Computed values

[r2SCAN] Fe5Ga2Si (space group C2/m), (010) surface, slab: large: ΔE_F* (r2SCAN) = -1.129 eV
[r2SCAN] D023 ZrAl3, (114) surface: ΔE_F* (r2SCAN) = -1.896 eV
[r2SCAN] Ti2WIn (space group Fm-3m), (110) surface, slab: large: ΔE_F* (r2SCAN) = -2.418 eV
[r2SCAN] Ti6ON2 (space group P42/mnm), (113) surface, slab: large: ΔE_F* (r2SCAN) = -2.987 eV
[r2SCAN] Zr3Tc2Tl (space group P4/mmm), (001) surface: ΔE_F* (r2SCAN) = -2.625 eV
[r2SCAN] Fe3Pd4 (space group I4/mmm), (001) surface, slab: large: ΔE_F* (r2SCAN) = 0.184 eV
[r2SCAN] ScTi2N2 (scandium titanium nitride) (space group C2/m), (010) surface, slab: large: ΔE_F* (r2SCAN) = -2.637 eV
[r2SCAN] Ti2ZnO (titanium zinc oxide) (space group Cmcm), (001) surface, slab: large: ΔE_F* (r2SCAN) = -2.458 eV
[r2SCAN] intermetallic SrAu2Al5 (space group Immm), (103) surface: ΔE_F* (r2SCAN) = -2.267 eV
[r2SCAN] Ti3W2MoB4 (space group Amm2) (remark: −3.68 eV on another face): ΔE_F* (r2SCAN) = -2.536 eV
[r2SCAN] intermetallic Ti2CrPd (space group Fm-3m), (110) surface, slab: large: ΔE_F* (r2SCAN) = -2.603 eV
[r2SCAN] intermetallic GdCuAl4 (space group Cmcm), (112) surface: ΔE_F* (r2SCAN) = -2.285 eV
[r2SCAN] ZrTa2AlC2 (zirconium tantalum aluminum carbide) (space group P6_3/mmc), (0001) surface, slab: large: ΔE_F* (r2SCAN) = -2.46 eV
[r2SCAN] BaNb4O6 (barium niobium oxide) (space group P4/mmm), (001) surface: ΔE_F* (r2SCAN) = -1.947 eV
[r2SCAN] Ti2WPd (space group Fm-3m), (001) surface, slab: large: ΔE_F* (r2SCAN) = -2.407 eV
[r2SCAN] intermetallic Nb3Au2 (space group I4/mmm), (110) surface, slab: large: ΔE_F* (r2SCAN) = -2.152 eV